Computed values

formula, symmetry, functional, remark, net moment [μB/atom]
orthorhombic AlCu2La2, No. 71, r2SCAN meta-GGA, -, 0.00
BaLa17Sc6O36, P1, r2SCAN meta-GGA, the magnetic order is undecided, 0.02
orthorhombic BiIn2Pt3, No. 63, r²SCAN+rVV10, -, 0.00
cubic B12Zr, No. 225, DFT (PBEsol), -, 0.00
orthorhombic AgCa2Ga, No. 38, r2SCAN meta-GGA, -, 0.00
rhombohedral AsBi2Se, No. 166, r²SCAN+rVV10, -, 0.00
Y5Pd2Te2, Cmce, r²SCAN+rVV10, the magnetic order is undecided, 0.00
LiVSiO4, Pnma, r²SCAN+U, the magnetic order is undecided, 0.29
monoclinic Ag13Ga5, No. 6, r²SCAN+rVV10, -, 0.00
monoclinic F8OSb2, No. 13, r²SCAN+rVV10, -, 0.00
Zr2AlB6, P6/mmm, r2SCAN meta-GGA, -, 0.00
monoclinic Au2Cu8Si, No. 12, r2SCAN meta-GGA, -, 0.00
Sc2TeSe2, Fddd, HSE06+D3, -, 0.00
rhombohedral Ac2I2Sn, No. 166, r²SCAN+rVV10, -, 0.00
beta-HgO2, -, HSE06 hybrid DFT, -, 0.00
GdInO3, P63cm, r²SCANh, the magnetic order is undecided, 0.47
Y16Mo15O48Te, P-1, r²SCAN+U, -, 0.03
DyFeB, P4/nmm, r²SCAN+rVV10, 4f moments left out; the magnetic order is undecided, 0.55
hexagonal AgGeLu, No. 189, r2SCAN meta-GGA, -, 0.00
hexagonal As3Ge3Ti10, No. 189, DFT-LDA, -, 0.00
monoclinic InSb3Se6, No. 11, r2SCAN meta-GGA, -, 0.00
Li2Ta3N5, C2/m, r2SCAN meta-GGA, -, 0.00
CsPdAs, P21/c, r2SCAN meta-GGA, -, 0.00
HfTi2N2, R-3m, r2SCAN meta-GGA, -, 0.00
Lu2Se2S, Fddd, rev-vdW-DF2, -, 0.00
orthorhombic Bi4O4Se3, No. 38, HSE06 hybrid DFT, -, 0.00
rhombohedral AcGeNi2, No. 166, r2SCAN meta-GGA, -, 0.00
tetragonal NiRh3, No. 139, r2SCAN meta-GGA, -, 0.44
tetragonal Mo3Ta2, No. 139, r2SCAN meta-GGA, -, 0.00
orthorhombic S2TeZn3, No. 36, r2SCAN meta-GGA, -, 0.00
Y3SiN2, P63/mmc, DFT-LDA, -, 0.00
Bi8Te3, R-3m, r²SCAN+D4, -, 0.00